DFT results

LAK with a full core hole on r²SCAN geometries predicts that an O atom (of a hydroxyl; neighbours Zn at 2.05 Å (which has 4 O), In at 2.12 Å (5 O); H at 0.967 Å; 0.97 Å from the defect) at interstitial H (charge +1; as a hydroxyl; nearest metals In at 2.5 Å, Zn at 2.6 Å, Zn at 2.8 Å, Ga at 2.9 Å and Zn at 3.2 Å) in reduced-density amorphous InGaZnO4 (ρ = 5.53 g cm⁻³) (broadened by 1 eV, energy scale aligned to the experimental peak of ZnO) (remark: such values missed their lab check; a learned potential made the glass) has an oxygen K-edge photoabsorption onset (defined by σ reaching 0.25 Mb) of 532.76 eV, an intensity-weighted mean energy of the O K-edge absorption (528–548 eV) of 539.01 eV, an O K-edge XANES peak energy (peak 1 of 4) of 534.9 eV, an O K-edge NEXAFS peak energy (2nd peak out of 4) of 537.7 eV, an O K-edge XANES peak position (peak 3 of 4) of 540.4 eV and an energy position of peak 4 of 4 in the O K-edge X-ray absorption near-edge structure of 546.5 eV. r²SCAN with half a core hole gives an O atom (neighbours Ga at 1.83 Å (which has 4 O), Ga at 1.85 Å (4 O), In at 2.53 Å (6 O); 2.79 Å from the defect) at an O vacancy (charge +2; the missing O was bonded to 1 In and 3 Ga; nearest metals Ga at 1.8 Å, Ga at 2.3 Å, In at 2.8 Å, Ga at 3.2 Å and Ga at 3.5 Å) in amorphous oxide of In and Ga in the atomic ratio 1:2 (broadened by 1 eV, energy scale aligned to the experimental peak of ZnO) (remark: such values missed their lab check; a learned potential made the glass) an oxygen K-edge photoabsorption onset (defined by σ reaching 0.25 Mb) of 531.97 eV, an intensity-weighted mean energy of the O K-edge absorption (528–548 eV) of 538.71 eV, an O K-edge XANES peak energy (peak 1 of 3) of 533.7 eV, an O K-edge NEXAFS peak energy (2nd peak out of 3) of 536.6 eV and an O K-edge XANES peak position (peak 3 of 3) of 539.6 eV.